Computed values

compound; system; method; remark; nuclear quadrupole coupling constant C_Q of ¹⁷O [MHz]
low-density amorphous InGaZnO4 (4.75 g/cm³); "O atom (bonded to 1 In and 2 Ga; 3.31 Å from the defect) at an O vacancy (charge 0; the missing O was bonded to 2 In and 1 Ga; nearest metals In at 1.5 Å, Ga at 1.9 Å, Zn at 3.0 Å, In at 3.1 Å and Ga at 3.4 Å)"; LAK on r2SCAN geometries; "such values missed their lab check; a learned potential made the glass; includes a lasting rearrangement of the glass"; 4.71